At the HSE06@PBE level, the ferroelectric lithium metatantalate(11-20) surface in #161 (10.3 Å slab) shows an ionization energy of 7.97 eV.
At the r²SCAN level, the cadmium germanium diphosphide chalcopyrite(110) surface (6.1 Å slab) shows a theoretical band gap of 0.76 eV. Experimentally, bulk CdGeP2 (I-42d) has a band gap of 1.8 eV.
At the HSE06@PBE level, the CsInI2(10-10) surface in #164 (17.9 Å slab) shows an ionization energy of 5.63 eV.
According to LAK, Nb on the Ti site in ordered Hf0.5Ti0.5B2 in #191 (1 out of 4) has a density of states within about 0.4 eV of the Fermi level of 0.155 states/eV per atom.
According to RPBE, the InGaAsSb(11-20) surface in #160 (4.3 Å slab) has an ionization energy of 4.81 eV.
According to optB88-vdW, the CuPt-ordered GaAs0.5Sb0.5(11-20) surface in #160 (6.4 Å slab) (remark: doubtful: it includes the strain energy of another functional's geometry) has a surface energy of 0.62 J/m2.
At the HSE06@PBE level, MgCdZn2O4 in #156 shows a theoretical widest gap near the Fermi level of 2.118 eV and a theoretical gap between filled and empty levels of 2.118 eV.
According to r²SCAN, the wurtzite indium(III) nitride(11-20) surface (7.1 Å slab) has an electron affinity of 4.77 eV. In the lab, InN (P63mc) shows an electron affinity of 5.7 eV.
According to r²SCAN, Sn6Ge8Si3C3 in #6 (remark: doubtful: it includes the strain energy of another functional's geometry) has a formation energy of 0.44 eV/atom.
According to PET-OMat-S (machine-learned potential), the AgCu2Sn(100) surface in #40 (6.7 Å slab) has a surface energy of 0.78 J/m2.
According to optB86b-vdW, a neutral Zn-site vacancy (site 2 of 2) in CdHg3Zn2Te6 in #156 (36-atom supercell, elemental reference states) (remark: doubtful: it includes the strain energy of another functional's geometry) has a formation energy of 1.79 eV.
According to GGA-PBEsol, the FeSbS(010) surface in #14 (5.8 Å slab) (remark: doubtful) has an ionization energy of 4.87 eV.
At the r²SCAN level, Hf6NbN7 in R-3m shows a density of states within about 0.4 eV of the Fermi level of 0.298 states/eV per atom.
At the r²SCAN level, the (100) surface of HfSnO4 in C2/m (15.8 Å film) shows an electron affinity of 3.72 eV.
At the GGA-PBE level, ordered Zr0.5Ti0.5O2 in #13 shows a lattice constant a of 5.520 Å, a lattice constant b of 5.536 Å, a lattice constant c of 5.834 Å, a density of 4.277 g/cm³, a mean distance to the nearest neighbour of 1.964 Å and a β of the conventional cell of 117.8 °. When Zr0.5Ti0.5O2 (orthorhombic, Pbcn) is measured, the density is 5.15 g/cm³ (theoretical density from unit cell).
At the r2SCAN+SOC level, Ti on the Hf site in CrSi2-type HfSn2 (11.1% Ti doping) shows a density of states within about 0.4 eV of the Fermi level of 0.398 states/eV per atom.